{"formula": "orthorhombic ordered Mg0.125Cd0.875Te", "sg": "Fmm2", "xc": "r2SCAN", "computed max. energy gap near E_F [eV]": 1.378, "computed gap between the highest occupied and lowest unoccupied levels [eV]": 1.378}
{"formula": "monoclinic Sr2SiO4", "case": "Ru_Si, 1 in every 4 substituted", "xc": "B3LYP", "remark": "doubtful", "computed max. energy gap near E_F [eV]": 2.992}
{"formula": "2H-BaNiO3", "case": "nickel-site vanadium, 1 in every 6 substituted", "xc": "r2SCAN", "computed max. energy gap near E_F [eV]": 1.375, "computed gap between the highest occupied and lowest unoccupied levels [eV]": 0.000}
{"formula": "ScBi3S6", "sg": "R-3", "xc": "MS-B86bl", "computed max. energy gap near E_F [eV]": 1.955, "computed gap between the highest occupied and lowest unoccupied levels [eV]": 1.955}
{"formula": "triclinic Sr3Ga3N5", "sg": "P-1", "case": "neutral V_Sr (site 3 of 3), calculated in a cell of 44 atoms", "xc": "PBEsol+D3", "remark": "doubtful", "computed max. energy gap near E_F [eV]": 1.366}
{"formula": "M-type LuTaO4", "case": "Ir_Lu, 1 in every 4 substituted", "xc": "PBE0", "computed max. energy gap near E_F [eV]": 4.140, "computed gap between the highest occupied and lowest unoccupied levels [eV]": 4.140}
{"formula": "monoclinic ordered HfS0.25Se1.75", "sg": "Pm", "case": "Ta_Hf (site 3 of 4), 1 in every 8 substituted", "xc": "HSE06+D3(BJ)", "remark": "doubtful", "computed max. energy gap near E_F [eV]": 0.516, "net magnetic moment of the simulation cell (spin only) [Bohr magnetons]": 0.500, "maximum spin magnetic moment on a single atom [Bohr magnetons]": 0.232}
{"formula": "KTlSe3", "sg": "Cmc21", "case": "Sn substituting for Tl, 1 in 8", "xc": "HSE06", "computed max. energy gap near E_F [eV]": 0.764, "computed gap between the highest occupied and lowest unoccupied levels [eV]": 0.000}
{"formula": "MgAgAs-type TiPtGe", "case": "Ru_Ti, 1 in every 8 substituted", "xc": "HSE12", "remark": "doubtful: the run may have ended in a false, metastable or unconverged electronic or spin state", "computed max. energy gap near E_F [eV]": 0.632, "computed gap between the highest occupied and lowest unoccupied levels [eV]": 0.288}
{"formula": "monoclinic ordered Hf0.5Zr0.5GeO4", "sg": "Pm", "xc": "PBE0", "computed max. energy gap near E_F [eV]": 4.599, "computed gap between the highest occupied and lowest unoccupied levels [eV]": 4.599}
{"formula": "orthorhombic CdZn6O7", "sg": "Imm2", "case": "neutral V_O (site 3 of 4), calculated in a cell of 28 atoms", "xc": "r2SCAN+D3(BJ)", "computed max. energy gap near E_F [eV]": 1.243, "computed gap between the highest occupied and lowest unoccupied levels [eV]": 1.243}
{"formula": "tetragonal Cs2PdH4", "sg": "P4_2/mnm", "case": "neutral V_H (site 2 of 2), calculated in a cell of 28 atoms", "xc": "DD-PBE0", "remark": "doubtful", "computed max. energy gap near E_F [eV]": 2.799}